According to rev-vdW-DF2, the band of the O-H stretch of OH bonded to Hf (the higher in wavenumber of 2 such; one mode per cell) at the reacting site after the step O-HfCl2(OH)* + H2O → O-HfCl(OH)2* + HCl (earlier: HfCl4 binds at O-H and loses Cl as HCl, then H2O replaces the grafted group's Cl with OH, releasing HCl) on α-cristobalite SiO2(101) with 4.9 single silanols per nm² (1.6 nm² cell) (remark: the product may have lower forms) has a mean bond distance of the stretching bonds of 0.963 Å.